SiC(110) (zinc blende type) with an Al(001) overlayer by r2SCAN+rVV10 with HSE06 band edges => n-type Schottky barrier 0.56 eV [experimental value: Al on SiC: Schottky barrier for electrons = 1.3 eV (300 K, n-type, highest reported value)]
NbSi2/GaP(100) by DFT-r2SCAN => interfacial energy 1.42 J/m^2
TiPt3 on BAs(110) by DFT-r2SCAN => interfacial energy 1.46 J/m^2
interface of GaAs grown on (001) germanium by DFT-r2SCAN => valence band offset ΔE_v (positive if lower in Ge) -0.75 eV, conduction band offset ΔE_c (positive if lower in Ge) -0.16 eV
I-42d CuAlS2(110) on F-43m InAs(110) by r2SCAN+rVV10 with HSE06 band edges => valence band offset ΔE_v (positive if lower in InAs) -0.60 eV, conduction band offset ΔE_c (positive if lower in InAs) 2.25 eV
hexagonal ThIr5(10-10)/tetragonal MgAs4(101) contact by r2SCAN+rVV10 with HSE06 band edges (remark: this method failed a lab check: a barrier's change between two metals on one substrate) => n-type Schottky barrier 0.78 eV, p-type Schottky barrier 0.62 eV
Au(111) on BeO(10−10) (wurtzite structure) by r2SCAN+rVV10 (remark: this method failed a lab check: a work of adhesion's change between two substrates) => reversible work per unit area to separate the interface into two free surfaces 0.60 J/m^2, work of adhesion (limited to the metal's work of cohesion) 0.60 J/m^2, equilibrium contact angle 120 degrees
Ni2Ga3 on Si(001) by r2SCAN with HSE06 band edges (remark: this method failed its lab check) => n-type Schottky barrier 0.55 eV, p-type Schottky barrier 0.57 eV
tetragonal MgSiAs2(110) on a tetragonal MgGeP2(110) substrate by r2SCAN+rVV10 with dielectric-dependent hybrid r2SCAN band edges (remark: not checked against measurements) => valence band offset ΔE_v (positive if lower in MgGeP2) 0.35 eV, conduction band offset ΔE_c (positive if lower in MgGeP2) 0.06 eV
tetragonal TaO2(110) covered by tetragonal ZrAl3(001) by r2SCAN+rVV10 => work per unit area to separate the interface into two free surfaces 1.78 J/m^2, minimum distance across the interface d_min 1.75 Å, ΔΦ (ZrAl3 relative to TaO2) 0.64 eV
largely disordered CuY in contact with a-HfSiO4, with 4.5 O/nm² at the interface by DFT-r2SCAN (remark: a learned potential made the glass; this method failed its lab check) => effective work function (EWF) 3.879 eV
trigonal BaMg2As2(0001) on a tetragonal MgF2(100) substrate by r2SCAN+rVV10 with HSE06 band edges => valence band offset ΔE_v (positive if lower in MgF2) 6.93 eV, conduction band offset ΔE_c (positive if lower in MgF2) -1.12 eV
cubic Ag(111) covered by hexagonal NiAs(10-10) by r2SCAN+rVV10 => work per unit area to separate the interface into two free surfaces 1.71 J/m^2, minimum distance across the interface d_min 2.56 Å, ΔΦ (NiAs relative to Ag) 0.48 eV
triclinic Nb2Se9(001) covered by tetragonal CuMnAs(001) by r2SCAN+rVV10 => minimum distance across the interface d_min 2.39 Å, dipole-induced potential shift at the interface -0.32 eV
trigonal MgAl2C2(0001) on a rhombohedral LiCoO2(0001) substrate by r2SCAN+rVV10 with HSE06 band edges => valence band offset ΔE_v (positive if lower in LiCoO2) 1.73 eV, conduction band offset ΔE_c (positive if lower in LiCoO2) 0.01 eV
a-Si0.9Ti0.1O1.71N0.19/GaN by r2SCAN with hybrid band edges (remark: a learned potential made the glass) => ΔE_v (barrier for holes) 1.283 eV